First-principles data

Formula, Case, Theory, Remark, d_O-H [Å], d_O-In [Å], H···A contact length of the accepted hydrogen bond (D = O) [Å]
amorphous InGaZnO4 with a surface OH density of 6.9 nm⁻², "surface O atom (bonded to H and In; accepting an H bond from O; 0.1 Å above the adsorbate-free surface's top heavy atom) beside intact adsorbed pyridine, areal coverage of 0.86 per square nanometer", r2SCAN+rVV10, "one small patch, and a learned potential made the glass; the surface is metastable, as it has a lower form; a bond of the surface opens", 0.96, 2.07, 1.91